| crystal | symmetry | case | theory | remark | result | lab value |
|---|---|---|---|---|---|---|
| In2Ba3Ge2 | Immm | (100) facet, 4.5 Å slab | DFT (r2SCAN) | - | electron work function 2.60 eV | - |
| Ga9Ag2Mg3 | C2/m | lead incorporated on the silver sublattice, on 1 of 4 sublattice sites | PBEsol+D3(BJ) | doubtful: it includes the strain energy of another functional's geometry | energy of substitution 1.82 eV | - |
| In2SbTe | P4/mmm | - | DFT (r2SCAN) | - | atomic volume 29.1 Å³ per atom | - |
| TiAl2PbO6 | C2/c | - | r2SCAN+rVV10 | - | E_f -2.86 eV per atom | - |
| CrNb2Ta3C6 | P3m1 | - | AM05 | - | density of electronic states g(E) within roughly 0.4 eV on either side of the Fermi level 0.412 states/eV per atom; electron spin polarization in an energy window around EF 15.92 %; maximum spin magnetic moment on a single atom 1.877 Bohr magnetons | - |
| Ti2As | P31m | neutral missing arsenic atom (site 2 of 2), cell size N_atoms = 54 | rev-vdW-DF2 | - | density of electronic states g(E) within roughly 0.4 eV on either side of the Fermi level 0.870 states/eV per atom | - |
| VHf3C2As2 | P3m1 | neutral interstitial hydrogen, cell size N_atoms = 32 | SCAN+rVV10 | - | density of electronic states g(E) within roughly 0.4 eV on either side of the Fermi level 0.381 states/eV per atom | - |
| L21 GaNi2V | - | - | r2SCAN+SOC | - | density of electronic states g(E) within roughly 0.4 eV on either side of the Fermi level 0.871 states/eV per atom | - |
| Ga2SeS | R3m | nanosheet, layer number N = 1 | DFT (LDA) | - | calculated band gap 2.12 eV | - |
| HgCdMgS3 | - | thin (010)-oriented layer, t_film ≈ 8 Å, surface ∥ parent {100}_tet | DFT (PBEsol) | - | a 4.109 Å; length of lattice vector b 17.15 Å; average nearest-neighbour interatomic distance 2.443 Å; thickness t measured between outermost atomic centres 6.552 Å | - |
| SnNiRhLaAs | P4/nmm | (100) facet, 8.6 Å slab | DFT (PBEsol) | - | electron work function 4.06 eV | - |
| Ni3Cu3Al2 | P3m1 | - | PBEsol+DMFT | - | largest persistent d-electron local moment in the paramagnet 0.324 Bohr magnetons; max. instantaneous d moment 1.027 Bohr magnetons | - |
| CrAl12 | Im-3 | - | LDA+SOC | - | density of electronic states g(E) within roughly 0.4 eV on either side of the Fermi level 0.397 states/eV per atom | - |
| KRbCl4 | P-1 | - | DFT (PBEsol) | - | D_calc 2.225 g/cm^3; average nearest-neighbour interatomic distance 2.671 Å; a 6.337 Å; length of lattice vector b 6.339 Å; unit-cell edge length c 10.15 Å; mean K–neighbor distance (7 nearest neighbors) 3.240 Å | - |
| Cu2Ag2Ba2SeS3 | Cm | - | MACE-MPA-0 (machine-learned potential) | - | Γ-point frequency of the computational cell's topmost phonon branch 353.7 cm-1 | - |
| Mg3CaGe8O20 | Pm | - | DFT (r2SCAN) | - | mean Ca–neighbor distance (8 nearest neighbors) 2.417 Å; mean Mg–neighbor distance (8 nearest neighbors) 2.370 Å | - |
| ZnAg2La | R-3m | (11-20) facet, 6.9 Å slab | rev-vdW-DF2 | - | density of electronic states g(E) within roughly 0.2 eV on either side of the Fermi level 0.793 states/eV per atom | - |
| Mg2GeO4 | P-3m1 | - | r2SCAN+D3(BJ) | - | calculated band gap 4.27 eV | Mg2GeO4 (spinel, Fd-3m): optical gap = 5.1 eV (film, spectroscopic ellipsometry) |
| ZnRhSc2 | P4/mmm | (110) facet, 4.6 Å slab | DFT (r2SCAN) | - | surface energy per unit area 1.37 J m⁻² | - |
| Ir2RuSi2 | P-3m1 | gold incorporated on the iridium sublattice, on 1 of 12 sublattice sites | hybrid DFT (HSE06) | - | density of electronic states g(E) within roughly 0.4 eV on either side of the Fermi level 0.276 states/eV per atom | - |
| Ni5Pt3 | R3m | (11-20) facet, 4.0 Å slab | DFT (PBEsol) | - | calculated band gap 0.00 eV | - |
| Sn2Pd4Ca3 | C2/m | silicon incorporated on the tin sublattice, on 1 of 8 sublattice sites | DFT (r2SCAN) | - | a 10.39 Å; length of lattice vector b 4.488 Å; unit-cell edge length c 8.744 Å; average bond length at the dopant site (5 nearest neighbors) 2.497 Å; per-atom volume change ΔV/V0 -1.171 % | - |
| Pd2AuCu3 | P4/mmm | - | DFT (PBEsol) | - | density of electronic states g(E) within roughly 0.4 eV on either side of the Fermi level 0.373 states/eV per atom | - |
| Nb3Te | Pm-3n | lithium incorporated on the niobium sublattice, 4.17% Li doping | DFT (PBEsol) | - | density of electronic states g(E) within roughly 0.4 eV on either side of the Fermi level 0.553 states/eV per atom | - |